First-principles data

At the LDA level, a 2D form of PtSe$_2$ (two layers, parallel, Se over Pt) shows a bilayer binding energy of 0.207 J m⁻². According to GLLB-SC, cubic BaZrO3 in Pm-3m (remark: doubtful) has a harmonic mean of the directional hole effective masses of 1.321 m0.